First-principles data

DFT (PBEsol) gives Sn$_2$ZnNi (P$\bar{3}$m1) (-2% isotropic strain within the (0001) plane) a density of states at the Fermi level of 0.380 states/eV per atom, a mean Fermi velocity of 9.019 10⁵ m/s and a mean in-plane stress, positive in tension of -3.756 GPa.
r²SCAN+rVV10 gives PbCdTe2 (P3m1) an electron effective mass of 0.33 electron masses.